Within rev-vdW-DF2, a 2D sheet of PtTe (R3̄m) (number of layers: 4) is found to have a DOS within ~0.2 eV of E_F of 0.490 states/eV per atom.